According to WC, the (11-20) surface of Pb2TeS (R-3m) (8.9 Å film) has an electron affinity χ of 3.64 eV.
According to PET-OMAD-S (machine-learned potential), ordered W₀.₅Mo₀.₅N (Pmn2₁) has an isotropic shear modulus μ (Hill approximation) of 188.3 GPa and an aggregate Young's modulus Y (VRH) of 480.5 GPa.
At the HSE06@PBE level, the (010) SnSi₂Ge₃ surface (Imm2) (18.2 Å film, hydrogen-capped) shows a calculated energy gap of 1.04 eV.
At the GGA-PBEsol level, CrVO4-type InPO₄ shows an ε(0) of 9.1.